Calculated properties

Crystal & Symmetry & Method & Hole mass (harmonic mean over directions) [m_e] \\
\hline
BScN$_2$ & P$\bar{4}$m2 & SCAN & 1.307 \\